Simulation summary

Formula & Case & Method & Remark & Result \\
\hline
gas-phase reaction ZrCl3(OtBu) → ZrCl2(OtBu) + Cl & - & PBE0-D3(BJ) & not checked against measurements & bond dissociation enthalpy at 298 K 485.0 kJ/mol; reaction entropy at 298 K and 1 bar 142 J/(mol K) \\
gas-phase reaction Si(CF3)(OMe)3 → Si(OMe)3 + CF3 & - & ωB97M-V//PBE0-D3(BJ) & - & bond dissociation enthalpy at 298 K 404.9 kJ/mol; Gibbs energy of reaction at 298 K and 1 bar 348 kJ/mol; Gibbs energy of reaction at 500 K and 1 bar 309 kJ/mol; Gibbs energy of reaction at 700 K and 1 bar 270 kJ/mol \\
gas-phase reaction SnF4(NH2Me) → SnF4 + MeNH2 & - & r2SCAN-D4//PBE0-D3(BJ) & not checked against measurements & bond dissociation enthalpy at 298 K 136.0 kJ/mol \\
gas-phase reaction Mo(MeCp)(CO)2(NO) → Mo(CO)2(NO) + MeCp & - & ωB97M-V//PBE0-D3(BJ) & not checked against measurements; unsure, as CCSD(T) disagrees & bond dissociation enthalpy at 298 K 495.6 kJ/mol; Gibbs energy of reaction at 298 K and 1 bar 432 kJ/mol; Gibbs energy of reaction at 500 K and 1 bar 386 kJ/mol; Gibbs energy of reaction at 700 K and 1 bar 342 kJ/mol \\
gas-phase reaction PMe2(tBu) → PMe2 + tBu & - & ωB97M(2)//PBE0-D3(BJ) & - & bond dissociation enthalpy at 298 K 286.1 kJ/mol \\
the gas-phase reaction PMe2(hmds) → PMe2 + hmds & hmds: bis(trimethylsilyl)amido & PBE0-D3(BJ) & not checked against measurements & bond dissociation enthalpy at 298 K 328.7 kJ/mol; reaction entropy at 298 K and 1 bar 218 J/(mol K) \\
gas-phase reaction Si(nPr)4 → Si(nPr)3 + nPr & - & r2SCAN-D4//PBE0-D3(BJ) & - & bond dissociation enthalpy at 298 K 335.9 kJ/mol \\
the gas-phase reaction PCl2(SH) → PCl2 + SH & - & CCSD(T)//PBE0-D3(BJ) & not checked against measurements & bond dissociation enthalpy at 298 K 253.4 kJ/mol \\
gas-phase reaction TeBr → Te + Br & - & ωB97M(2)//PBE0-D3(BJ) & spin-orbit coupling is treated only roughly & bond dissociation enthalpy at 298 K 218.8 kJ/mol \\
gas-phase reaction Si(CF3)Cl3 → Si(CF3)Cl2 + Cl & - & r2SCAN-D4//PBE0-D3(BJ) & - & bond dissociation enthalpy at 298 K 449.3 kJ/mol \\
gas-phase reaction AuMe3(NH3) → AuMe3 + NH3 & - & PBE0-D3(BJ) & this method missed its lab check & bond dissociation enthalpy at 298 K 111.7 kJ/mol; reaction entropy at 298 K and 1 bar 148 J/(mol K) \\
gas-phase reaction Hf(NMe2)4(py) → Hf(NMe2)4 + pyridine & py: pyridine & ωB97M-V//PBE0-D3(BJ) & not checked against measurements & bond dissociation enthalpy at 298 K 60.7 kJ/mol; Gibbs energy of reaction at 298 K and 1 bar 5 kJ/mol; Gibbs energy of reaction at 500 K and 1 bar -34 kJ/mol; Gibbs energy of reaction at 700 K and 1 bar -73 kJ/mol \\
gas-phase reaction Ga(iPr-fmd) → Ga + iPr-fmd & iPr-fmd: N,N'-diisopropylformamidinato & ωB97M(2)//PBE0-D3(BJ) & not checked against measurements & bond dissociation enthalpy at 298 K 359.6 kJ/mol \\
gas-phase reaction Ge(NH2)(NMe2)3 → Ge(NMe2)3 + NH2 & - & r2SCAN-D4//PBE0-D3(BJ) & not checked against measurements & bond dissociation enthalpy at 298 K 319.5 kJ/mol \\
gas-phase reaction Zr(NMe2)4(NHMe2) → Zr(NMe2)4 + HNMe2 & - & PBE0-D3(BJ) & not checked against measurements & bond dissociation enthalpy at 298 K 55.4 kJ/mol; reaction entropy at 298 K and 1 bar 189 J/(mol K) \\
gas-phase reaction Ti(CH2tBu)(NMe2)3 → Ti(NMe2)3 + CH2tBu & - & ωB97M(2)//PBE0-D3(BJ) & - & bond dissociation enthalpy at 298 K 267.7 kJ/mol \\
the gas-phase reaction BCpMe2 → BCpMe + Me & - & CCSD(T)//PBE0-D3(BJ) & not checked against measurements & bond dissociation enthalpy at 298 K 403.2 kJ/mol \\
the gas-phase reaction Hf(NH2)(NMe2)3 → Hf(NH2)(NMe2)2 + NMe2 & - & ωB97M-V//PBE0-D3(BJ) & not checked against measurements & bond dissociation enthalpy at 298 K 390.1 kJ/mol; Gibbs energy of reaction at 298 K and 1 bar 336 kJ/mol; Gibbs energy of reaction at 500 K and 1 bar 298 kJ/mol; Gibbs energy of reaction at 700 K and 1 bar 261 kJ/mol \\
gas-phase reaction MnCl → Mn + Cl & - & CCSD(T)//PBE0-D3(BJ) & - & bond dissociation enthalpy at 298 K 333.4 kJ/mol \\
gas-phase reaction ZnMe(SMe) → ZnMe + SMe & - & ωB97M(2)//PBE0-D3(BJ) & not checked against measurements & bond dissociation enthalpy at 298 K 332.1 kJ/mol \\
gas-phase reaction Si(NMe2)3(hmds) → Si(NMe2)3 + hmds & hmds: bis(trimethylsilyl)amido & ωB97M-V//PBE0-D3(BJ) & not checked against measurements & bond dissociation enthalpy at 298 K 491.3 kJ/mol; Gibbs energy of reaction at 298 K and 1 bar 411 kJ/mol; Gibbs energy of reaction at 500 K and 1 bar 358 kJ/mol; Gibbs energy of reaction at 700 K and 1 bar 306 kJ/mol \\
the gas-phase reaction BH3(NHMe2) → BH3 + HNMe2 & - & CCSD(T)//PBE0-D3(BJ) & - & bond dissociation enthalpy at 298 K 151.8 kJ/mol \\
the gas-phase reaction TaF4(OtBu) → TaF4 + OtBu & - & ωB97M(2)//PBE0-D3(BJ) & not checked against measurements & bond dissociation enthalpy at 298 K 466.5 kJ/mol \\
the gas-phase reaction MoCl4(NH2) → MoCl4 + NH2 & - & PBE0-D3(BJ) & not checked against measurements & bond dissociation enthalpy at 298 K 210.3 kJ/mol; reaction entropy at 298 K and 1 bar 163 J/(mol K) \\
gas-phase reaction Zn(OtBu)2 → Zn(OtBu) + OtBu & - & PBE0-D3(BJ) & not checked against measurements & bond dissociation enthalpy at 298 K 340.2 kJ/mol; reaction entropy at 298 K and 1 bar 184 J/(mol K) \\
gas-phase reaction ZrCl3(OtBu) → ZrCl3 + OtBu & - & ωB97M(2)//PBE0-D3(BJ) & not checked against measurements & bond dissociation enthalpy at 298 K 506.1 kJ/mol \\
the gas-phase reaction BMe2(SiH3) → BMe(SiH3) + Me & - & CCSD(T)//PBE0-D3(BJ) & not checked against measurements & bond dissociation enthalpy at 298 K 413.2 kJ/mol \\
gas-phase reaction ZnMe(NSi2H6) → ZnMe + NSi2H6 & NSi2H6: disilylamido & ωB97M-V//PBE0-D3(BJ) & not checked against measurements & bond dissociation enthalpy at 298 K 396.2 kJ/mol; Gibbs energy of reaction at 298 K and 1 bar 347 kJ/mol; Gibbs energy of reaction at 500 K and 1 bar 312 kJ/mol; Gibbs energy of reaction at 700 K and 1 bar 277 kJ/mol \\
gas-phase reaction SiH3(CH2SiMe3) → SiH3 + CH2SiMe3 & - & CCSD(T)//PBE0-D3(BJ) & - & bond dissociation enthalpy at 298 K 365.9 kJ/mol \\
gas-phase reaction BMe2(CF3) → BMe2 + CF3 & - & ωB97M(2)//PBE0-D3(BJ) & not checked against measurements & bond dissociation enthalpy at 298 K 446.8 kJ/mol \\
gas-phase reaction Se(NiPr2)2 → Se(NiPr2) + NiPr2 & - & ωB97M-V//PBE0-D3(BJ) & not checked against measurements & bond dissociation enthalpy at 298 K 156.8 kJ/mol; Gibbs energy of reaction at 298 K and 1 bar 94 kJ/mol; Gibbs energy of reaction at 500 K and 1 bar 50 kJ/mol; Gibbs energy of reaction at 700 K and 1 bar 7 kJ/mol \\
gas-phase reaction Pd(Me-amd)2 → Pd(Me-amd) + Me-amd & Me-amd: N,N'-dimethylacetamidinato & PBE0-D3(BJ) & not checked against measurements & bond dissociation enthalpy at 298 K 325.6 kJ/mol; reaction entropy at 298 K and 1 bar 222 J/(mol K) \\